Simulation summary

Formula	Space group	Case	Theory	Remark	Result
Mn3Te8V	-	neutral vanadium-on-manganese antisite in a sheet, simulation box of 36 atoms	GAM	doubtful: the moment doesn't fit the electron count, so bands are partly filled on this k-mesh	total magnetization of the cell 30.17 Bohr magnetons; largest on-site spin moment 3.645 Bohr magnetons
In2S4Te	I4/m	-	PBEsol	-	average volume per atom 25.2 Å³/atom
Fe5NiPd2Pt2 (110) surface	P4mm	film thickness 5.6 Å	HSE06	-	net spin moment 1.88 μB per atom
MgPd5Zn2	I4/mmm	neutral point defect Zn_Mg, 32 atoms per supercell, pure elements as reference	PET-OMAD-S (machine-learned potential)	-	formation energy E_f 0.64 eV
vanadium tetraphosphide (001) surface	C2/c	film thickness 8.1 Å	r²SCAN	-	workfunction 5.18 eV
Se3V2 (010) surface	P21/m	film thickness 11.4 Å	v2-sregTM	-	workfunction 5.01 eV
BiNaRbTl (11-20) surface	R3m	film thickness 7.9 Å	PBEsol	-	surface energy per unit area 0.23 J/m^2
Co3Fe4Pd (110) surface	I41/amd	film thickness 6.1 Å	PBEsol+DMFT	-	largest screened d-shell local moment in the paramagnetic phase 2.749 Bohr magnetons; largest instantaneous d-shell magnetic moment 2.887 Bohr magnetons
Be3CdZn2Te6	P3m1	As substituting for Te (site 2 of 6), 1 in 24	r²SCAN	-	a 4.161 Å; c-axis length 21.00 Å; avg. dopant–NN distance (4 neighbors) 2.352 Å; lattice volume change on a per-atom basis -1.353 %
CaGa2Mg5 (010) surface	Immm	film thickness 12.6 Å	HSE06	doubtful: it includes the strain energy of another functional's geometry	surface energy per unit area 0.74 J/m^2
Bi2SnZn (110) surface	I-42d	film thickness 9.1 Å	HSE12s	-	calculated bandgap energy 0.23 eV
chalcopyrite BCuSe2	I-42d	point defect Fe_B, 1 out of 10	GW (G0W0@r2SCAN)	doubtful	calculated widest gap in the density of states around E_F 1.327 eV; calculated E_LUMO − E_HOMO 1.327 eV
Cs2I6Ta (111) surface	Fm-3m	film thickness 13.1 Å	LDA	doubtful: it includes the strain energy of another functional's geometry	surface energy per unit area 0.11 J/m^2
AuCoSn6	R-3	point defect Ni_Co, 1 out of 4	LDA	doubtful: it includes the strain energy of another functional's geometry	ΔE_sub -0.47 eV
PbTe2Zn	P3m1	isolated sheet, 2L	HISS+SOC	-	conduction-band effective mass 0.13 m₀
AuGa	-	(10-10) film, about 10 Å thick, with In for the outermost Ga	HSE06	-	density of states within about 0.2 eV of the Fermi energy 0.330 states/eV per atom
GdNiZn	P31m	point defect Al_Ni (9-fold site), 1 out of 9	PBEsol	-	density of states within about 0.4 eV of the Fermi energy 0.740 states/eV per atom; spin polarization around the Fermi energy -3.09 %; total magnetization of the cell 64.43 Bohr magnetons; largest on-site spin moment 6.994 Bohr magnetons
As5Sc4Ti	I4/m	-	PBEsol	-	calculated bandgap energy 0.00 eV
NaO6RuSr3	R-3c	point defect Mn_Ru, 1 out of 4	r²SCAN	not the ground state	total magnetization of the cell 11 Bohr magnetons; largest on-site spin moment 2.643 Bohr magnetons
Cu2NbVO6	R3	-	PET-OMat-S+D3(BJ) (machine-learned potential)	doubtful: the cell and its end members may not have kept one structure	ΔE_mix vs. R-3 CuVO3 and R-3 CuNbO3 -5.965 meV/atom
Ba2GaPd4Zn3	P-4m2	-	HSEsol	-	density of states within about 0.4 eV of the Fermi energy 0.370 states/eV per atom
Ge6Ta9V	Amm2	neutral point defect Va_Ta (next to 6 Ge, 7 Ta and 1 V), simulation box of 32 atoms	r²SCAN	-	density of states within about 0.4 eV of the Fermi energy 0.505 states/eV per atom
Mg3CdSn2O8	Imm2	N substituting for O (next to 1 Cd, 2 Mg and 1 Sn), 1 in 16	rev-vdW-DF2	-	total magnetization of the cell 1 Bohr magnetons; largest on-site spin moment 0.535 Bohr magnetons
BaLaNO	R3m	-	MACE-MPA-0 (machine-learned potential)	doubtful: the cell is unstable against strain in DFT	elastic modulus C44 33.28 GPa; Poisson's ratio from the Hill-averaged bulk and shear moduli 0.289; polycrystalline longitudinal sound velocity 4.701 km/s; S-wave velocity of the polycrystalline material 2.562 km/s; Θ_D (elastic) 313.4 K